{"formula": "chlorine substituting for nickel at the Σ9 (221)[1-10] symmetric tilt grain boundary in CsCl-type NiAl", "case": "Ni substitutional site, 1.9 Å off the boundary plane, 1 solute/0.74 nm²", "xc": "DFT (r2SCAN)", "remark": "not checked against measurements", "energy of the segregated solute minus that of the solute on a substitutional site in bulk NiAl [eV]": -1.21}